Computed values

r2SCAN on r2SCAN+rVV10 geometries run on (101) surface of α-cristobalite SiO2 with a single-silanol density of 4.9 nm⁻², C atom (in a molecule with no bond to the surface; bonded to O and Co; one of 6 alike) of intact adsorbed dicobalt hexacarbonyl tert-butylacetylene, at a coverage of 0.61/nm² (remark: less sure, as electrons probably drifted into a level that the hole pulls down) finished: Bader charge on core-ionised C, counting the hole's positive charge = 0.47 e, adsorbate Bader electron gain in the core-hole state (overstates charge transfer) = 0.04